* C<sub>3</sub>Si in P-4m2, ε<sub>biax</sub> = +2% in the (001) plane: Tersoff (force field) strain energy 75.99 meV atom⁻¹, average of the two in-plane principal stresses (tension taken as positive) 44.45 GPa
* ordered Hg<sub>0.5</sub>Zn<sub>0.5</sub>S in P3m1, ε<sub>biax</sub> = +0.5% in the (10-10) plane: DFT-PBEsol strain energy 0.320 meV atom⁻¹, average of the two in-plane principal stresses (tension taken as positive) 0.515 GPa
* Sn in Imma, ε<sub>biax</sub> = -3% in the (001) plane: DFT-PBEsol (remark: doubtful) strain energy 22.65 meV atom⁻¹
* HfZrSi<sub>2</sub>O<sub>8</sub> in I-4m2, ε<sub>biax</sub> = -3% in the (001) plane: DFT-PBEsol (remark: doubtful) strain energy 27.08 meV atom⁻¹
* Ta2WMoP4 in Pmm2, #25, uniaxially strained by -0.5% along [100]: PET-OMAD-S (machine-learned potential) strain energy 0.226 meV atom⁻¹, uniaxial normal stress (compression negative) -0.989 GPa
* W3S5Se, sheet, +0.75% uniaxial strain along a shortest lattice vector: PET-OMAD-S (machine-learned potential) strain energy 0.495 meV atom⁻¹, uniaxial stress (tension positive) 0.850 N/m
* ZrO<sub>2</sub> in Pca2<sub>1</sub>, ε<sub>biax</sub> = -1% in the (001) plane: rigid-ion Morse (force field) strain energy 4.514 meV atom⁻¹, average of the two in-plane principal stresses (tension taken as positive) -6.439 GPa
* GaAl5As6 in Pmm2, +2% uniaxial strain along [010], other dimensions held: PET-OMAD-S (machine-learned potential) strain energy 3.392 meV atom⁻¹, uniaxial normal stress (compression negative) 2.338 GPa